Simulation summary

[r²SCAN] ordered V3Sn0.5Si0.25Ge0.25 in Fm-3, in the V12Mo2SiGe lattice: average nearest-neighbor distance ⟨d_NN⟩ = 2.363 angstrom, mean distance d_avg of the 12 nearest atoms from the Sn site = 2.694 angstrom
[r²SCAN] V3TiO8 in Pm, [100], [010] shear strain component = +1.2%: average nearest-neighbor distance ⟨d_NN⟩ = 1.774 angstrom, min. V–1NN distance = 1.681 angstrom, longest V–X distance (X = first-shell neighbor) = 1.939 angstrom
[r2SCAN+D3(BJ)] ordered SnS1.25Se0.5Te0.25 in P3m1, uniaxial strain ∥ [11-20]: -2.25%, transverse dimensions constant: average nearest-neighbor distance ⟨d_NN⟩ = 2.617 angstrom, min. Sn–1NN distance = 2.573 angstrom, longest Sn–X distance (X = first-shell neighbor) = 2.886 angstrom
[r²SCAN] Ta7W in C2/m, +4.5% shear strain between [010] and [001]: average nearest-neighbor distance ⟨d_NN⟩ = 2.772 angstrom, min. W–1NN distance = 2.758 angstrom, longest W–X distance (X = first-shell neighbor) = 2.894 angstrom
[HSE06] SnTiCa2PN3 in Pm, +2.4% biaxial strain parallel to (001), zero out-of-plane strain: average nearest-neighbor distance ⟨d_NN⟩ = 2.199 angstrom, min. Ca–1NN distance = 2.409 angstrom, longest Ca–X distance (X = first-shell neighbor) = 2.866 angstrom
[r²SCAN] NbMgSr2O6 in C2/m, +3% biaxial strain parallel to (001), zero out-of-plane strain: average nearest-neighbor distance ⟨d_NN⟩ = 2.146 angstrom, min. Nb–1NN distance = 1.995 angstrom, longest Nb–X distance (X = first-shell neighbor) = 1.995 angstrom
[r²SCAN] Ni9Pt2Co in P4/mmm, uniaxial strain ∥ [100]: +1.6%, transverse dimensions constant: average nearest-neighbor distance ⟨d_NN⟩ = 2.503 angstrom, min. Pt–1NN distance = 2.560 angstrom, longest Pt–X distance (X = first-shell neighbor) = 2.592 angstrom
[r²SCAN] Mg4Au4Pt in I4/mmm, in the PtAu4Ag4 lattice: average nearest-neighbor distance ⟨d_NN⟩ = 2.816 angstrom, mean distance d_avg of the 12 nearest atoms from the Mg site = 2.886 angstrom
[r²SCAN] Bi4CuPd3Sr2 in P-4m2, uniaxial strain ∥ [100]: -2.4%, transverse dimensions constant: average nearest-neighbor distance ⟨d_NN⟩ = 2.876 angstrom, min. Pd–1NN distance = 2.687 angstrom, longest Pd–X distance (X = first-shell neighbor) = 2.787 angstrom
[r²SCAN] TaHfS2Se2, free-standing 2D crystal, in-plane strain: +4.8%, biaxial: average nearest-neighbor distance ⟨d_NN⟩ = 2.562 angstrom, height difference Δz between the highest and lowest atoms = 3.139 angstrom, min. Hf–1NN distance = 2.573 angstrom, longest Hf–X distance (X = first-shell neighbor) = 2.704 angstrom
[r²SCAN] MnTaVGe in F-43m, in the VCrMnGe lattice: average nearest-neighbor distance ⟨d_NN⟩ = 2.524 angstrom, mean distance d_avg of the 8 nearest atoms from the Ta site = 2.524 angstrom
[PBEsol] NaCl-type terbium monotelluride, +2% biaxial strain parallel to (110), zero out-of-plane strain: average nearest-neighbor distance ⟨d_NN⟩ = 3.105 angstrom, min. Te–1NN distance = 3.105 angstrom, longest Te–X distance (X = first-shell neighbor) = 3.135 angstrom